First-principles data

At the DFT-r2SCAN level, MgCo₄Zn₈ [No. 139] shows a width of hyperbolic range of 0.00 eV and a mean interband ε2 from 800 to 2500 nm of 25.
At the DFT-r2SCAN level, Pt₂GaSi₂ [No. 194] shows a width of hyperbolic range of 0.00 eV and a mean interband ε2 from 800 to 2500 nm of 27.
According to DFT-r2SCAN, La₂PdPtSi₄ [No. 38] has a width of hyperbolic range of 0.00 eV and a mean interband ε2 from 800 to 2500 nm of 26.
At the DFT-r2SCAN level, Ca₄CuIn [No. 15] shows a width of hyperbolic range of 0.00 eV and a mean interband ε2 from 800 to 2500 nm of 39.
According to DFT-r2SCAN, ScZn3 [Cmcm] has a width of hyperbolic range of 0.00 eV and a mean interband ε2 from 800 to 2500 nm of 40.
At the r2SCAN+rVV10 level, K₃CeSn₂Se₆ [No. 12] shows a width of hyperbolic range of 0.14 eV and a mean interband ε2 from 800 to 2500 nm of 4.9.
At the DFT-r2SCAN level, CaPd₄Zn₂Al [No. 166] shows a width of hyperbolic range of 0.00 eV and a mean interband ε2 from 800 to 2500 nm of 25.
According to DFT-r2SCAN, La2Zn5Al3 [P-4m2] has a width of hyperbolic range of 0.00 eV and a mean interband ε2 from 800 to 2500 nm of 31.
At the DFT-r2SCAN level, Rh₂AuZn₉ [No. 123] shows a width of hyperbolic range of 0.00 eV and a mean interband ε2 from 800 to 2500 nm of 50.
According to DFT-r2SCAN, Au4GaGe [P4/mmm] has a width of hyperbolic range of 0.00 eV and a mean interband ε2 from 800 to 2500 nm of 33.
According to DFT-r2SCAN, Sc₄Pd₅Al [No. 123] has a width of hyperbolic range of 0.00 eV and a mean interband ε2 from 800 to 2500 nm of 19.
At the DFT-r2SCAN level, Ti₂TaRh [No. 123] shows a width of hyperbolic range of 0.00 eV and a mean interband ε2 from 800 to 2500 nm of 49.
According to DFT-r2SCAN, CuAg₂In₄ [No. 12] has a width of hyperbolic range of 0.00 eV and a mean interband ε2 from 800 to 2500 nm of 56.
At the DFT-r2SCAN level, Mg₈IrAg₂ [No. 71] shows a width of hyperbolic range of 0.00 eV and a mean interband ε2 from 800 to 2500 nm of 46.
According to DFT-r2SCAN, Mg2Ni5Si4 [Fmmm] has a width of hyperbolic range of 0.00 eV and a mean interband ε2 from 800 to 2500 nm of 37.
According to DFT-r2SCAN, Zr₂AuAl₂ [No. 12] has a width of hyperbolic range of 0.00 eV and a mean interband ε2 from 800 to 2500 nm of 37.
At the DFT-r2SCAN level, Y₆Ru₂Cu [No. 71] shows a width of hyperbolic range of 0.00 eV and a mean interband ε2 from 800 to 2500 nm of 40.
According to DFT-r2SCAN, LaYPdGa [No. 38] has a width of hyperbolic range of 0.00 eV and a mean interband ε2 from 800 to 2500 nm of 38.
At the DFT-r2SCAN level, Mg₂Zn₅Ga₃ [No. 72] shows a width of hyperbolic range of 0.21 eV and a mean interband ε2 from 800 to 2500 nm of 27.
At the DFT-r2SCAN level, SrAgIn₂ [No. 160] shows a width of hyperbolic range of 0.00 eV and a mean interband ε2 from 800 to 2500 nm of 24.
At the DFT-r2SCAN level, Sc₃NiAl₅ [No. 189] shows a width of hyperbolic range of 0.00 eV and a mean interband ε2 from 800 to 2500 nm of 32.
According to DFT-r2SCAN, Ca2Ag4In3 [Cmce] has a width of hyperbolic range of 0.00 eV and a mean interband ε2 from 800 to 2500 nm of 48.
At the DFT-r2SCAN level, Zr₂RhGa₈ [No. 123] shows a width of hyperbolic range of 0.00 eV and a mean interband ε2 from 800 to 2500 nm of 39.
According to DFT-r2SCAN, Sr2Pt3ZnGa4 [P-4m2] has a width of hyperbolic range of 0.00 eV and a mean interband ε2 from 800 to 2500 nm of 40.
At the DFT-r2SCAN level, Pd₃InP [No. 1] shows a width of hyperbolic range of 0.00 eV and a mean interband ε2 from 800 to 2500 nm of 41.
According to DFT-r2SCAN, SnTa₃S₆ [No. 193] has a width of hyperbolic range of 0.19 eV and a mean interband ε2 from 800 to 2500 nm of 2.5.
At the DFT-r2SCAN level, Sr2Au4Sn3Ge [P-4m2] shows a width of hyperbolic range of 0.00 eV and a mean interband ε2 from 800 to 2500 nm of 35.
According to DFT-r2SCAN, Sr₂Cu₃AuAl₄ [No. 115] has a width of hyperbolic range of 0.00 eV and a mean interband ε2 from 800 to 2500 nm of 35.
According to DFT-r2SCAN, Pd3Te2 [Cmcm] has a width of hyperbolic range of 0.00 eV and a mean interband ε2 from 800 to 2500 nm of 39.
At the DFT-r2SCAN level, LaMg₅Rh₂ [No. 71] shows a width of hyperbolic range of 0.00 eV and a mean interband ε2 from 800 to 2500 nm of 46.
At the DFT-r2SCAN level, VMoP [No. 62] shows a width of hyperbolic range of 0.00 eV and a mean interband ε2 from 800 to 2500 nm of 59.
At the DFT-r2SCAN level, Sc2Pd3Zn [P-3m1] shows a width of hyperbolic range of 0.00 eV and a mean interband ε2 from 800 to 2500 nm of 29.